Calculated properties

Compound  Symmetry  Theory  Result
SrLaAgSeS<sub>2</sub>  Cmcm  HSE06 hybrid DFT  calculated bandgap 2.61 eV
BaIr2O6  P-31m  HSE06 hybrid DFT  m<sub>e</sub>* (lightest direction) 1.2 m_0; electron effective mass along the heaviest direction 3.1 m_0; electron effective mass m<sub>n</sub>* (density of states) 2.4 m_0; conduction band effective density of states N<sub>c</sub> at room temperature 9.2e+19 cm^-3; hole effective mass m<sub>h</sub>* 5.1 m_0; smallest principal hole effective mass 2.5 m_0